Simulation summary

Calculations on WBr5 + BH3 → WHBr4 + BH2Br (gas-phase ligand exchange) with ωB97X-D3(BJ) yield a W–Br interatomic distance for the bond that reacts in the first reactant of 2.39 Å, a W–Br Mayer bond order in the first reactant (reacting bond) of 1.20, an atomic charge of W in the first reactant from Hirshfeld population analysis of 0.39 e, a R_B–H (reacting bond in reactant 2) of 1.20 Å, a Mayer's bond order for the reacting boron-hydrogen bond in the second-listed reactant of 0.98 and a Hirshfeld partial charge on the B atom of the second reactant of 0.18 e.